DFT results

According to r²SCAN+D3(BJ), InGaSe2 in Pm (remark: doubtful: it includes the strain energy of another functional's geometry) has a formation energy referenced to the R3m phases of InSe and GaSe of 12.39 meV atom⁻¹.